Computed values

## ScRu3C in Pm-3m, (001) top surface, current in that plane and perpendicular to [100], single crystal with fully diffuse surfaces
r2SCAN + a Boltzmann size-effect model results
remark: not checked against measurements; its bulk resistivity comes from a calculation that missed its lab check
ρ_film (5 nm, 295 K): 31.0 μΩ-cm
ρ_film (10 nm, 295 K): 22.0 μΩ-cm
ρ_film (20 nm, 295 K): 17.2 μΩ-cm

## half-Heusler MgPtSb in F-43m, averaged over orientations, single crystal with fully diffuse surfaces
PBEsol + a Boltzmann size-effect model results
remark: not checked against measurements; its bulk resistivity comes from a calculation that missed its lab check
ρ_film (5 nm, 295 K): 22.8 μΩ-cm
ρ_film (10 nm, 295 K): 17.4 μΩ-cm
ρ_film (20 nm, 295 K): 14.5 μΩ-cm
ρ_film (50 nm, 295 K): 12.8 μΩ-cm